First-principles data

gaseous c-C5F10, name: decafluorocyclopentane by binary-encounter-Bethe (BEB) theory on G0W0 levels//ωB97X-D3(BJ) (remark: not checked against measurements) → total electron-impact ionization cross section at 200 eV 16.9 Å², total electron-impact ionization cross section at 500 eV 11.4 Å², total electron-impact ionization cross section at 1000 eV 7.29 Å²
gaseous AlF3(C2H4), name: (ethylene)trifluoroaluminium by binary-encounter-Bethe (BEB) theory on G0W0 levels//ωB97X-D3(BJ) (remark: not checked against measurements) → total electron-impact ionization cross section at 200 eV 9.10 Å², total electron-impact ionization cross section at 500 eV 5.76 Å², total electron-impact ionization cross section at 1000 eV 3.60 Å²
gaseous SF3Cl, name: chlorotrifluorosulfur by binary-encounter-Bethe (BEB) theory on G0W0 levels//ωB97X-D3(BJ) (remark: not checked against measurements) → total electron-impact ionization cross section at 200 eV 8.16 Å², total electron-impact ionization cross section at 500 eV 5.18 Å², total electron-impact ionization cross section at 1000 eV 3.24 Å²